Simulation summary

crystal	method	adatom–Ag bond length (shortest) at the most stable site [angstrom]	adatom height at the lowest-energy site, relative to the outermost atom of the clean surface [angstrom]	Bader charge at the preferred adsorption site [e]	adatom local spin magnetic moment, magnitude, by Hirshfeld analysis at the energetically most favorable site [μB]
copper adatom on silver (110)	r²SCAN+rVV10	2.48	0.98	0.04	0.00